DFT results

tetragonal InCdZr$_{2}$ [P4/mmm, #123]
functional: r2SCAN meta-GGA
G: 42 GPa
Young's modulus of elasticity: 111 GPa

rhombohedral Co$_{2}$Fe$_{5}$ [R$\bar{3}$m, #166]
functional: r2SCAN meta-GGA
incompressibility: 196 GPa

monoclinic Ta$_{3}$BiO$_{9}$ [P2$_{1}$/m, #11]
functional: r2SCANh
atomic volume: 12.8 Å3/atom

scheelite-type YVO4 [I41/a], (001) surface
functional: HSE06, as a correction to r2SCAN+rVV10
IP (HSE06): 8.30 eV
HSE06 electron affinity of the most stable surface: 3.90 eV

monoclinic Ti$_{3}$Ba$_{3}$O$_{8}$ [C2/m, #12]
functional: HSE06 hybrid DFT
computed electronic band gap: 0.65 eV

La10Sn3Bi3 [P-62m]
functional: r2SCAN+rVV10
incompressibility: 49 GPa

TbIrSn [P-62m], (11-21) surface, slab: large
functional: r2SCAN meta-GGA
H adsorption energy (r2SCAN): -0.81 eV

Bi3SbTe6 [P21/m]
functional: r2SCAN+D4
incompressibility: 24 GPa

NaBr [P63/mmc]
functional: r2SCAN meta-GGA
mass density: 2.66 g cm⁻³
E$_{hull}$ (compound itself excluded from the hull): 56 meV per atom
atomization energy per atom: 2.95 eV/atom
experiment: NaBr (Fm-3m): cohesive energy 138.7 kcal/mol, or 3.007 eV per atom; NaBr (phase not stated): density 3.2 g/cm³ (298 K, cubic crystals)

tetragonal Ni$_{2}$Fe(116) slab [I4$_{1}$/amd, #141]
functional: r2SCAN meta-GGA
WF: 4.99 eV

cubic Co$_{21}$Sc$_{2}$B$_{6}$ [Fm$\bar{3}$m, #225]
functional: r2SCAN meta-GGA
total magnetic moment per atom: 1.01 μB/atom

tetragonal Na$_{2}$RbBN$_{2}$ [I4/mmm, #139]
functional: HSE06 hybrid DFT
computed smallest valence-to-conduction band separation at the same k-point: 3.72 eV

rhombohedral Ti$_{2}$HfC$_{2}$ [R$\bar{3}$m, #166], neutral V$_\text{C}$ center, μ_C at the C-rich limit
functional: r2SCAN meta-GGA
formation enthalpy: 2.65 eV

Y4AsSe3 [I4/mmm]
functional: r2SCAN+rVV10, for its lowest face
γ$_{s}$: 0.77 J m-2
workfunction ϕ: 2.75 eV

tetragonal CdMgTe$_{2}$ [I$\bar{4}$2d, #122]
functional: r2SCAN+rVV10
heat of formation: -0.77 eV/atom

tetragonal SnGa$_{2}$ZnAs$_{4}$ [I$\bar{4}$2m, #121]
functional: HSE06 hybrid DFT
computed electronic band gap: 1.03 eV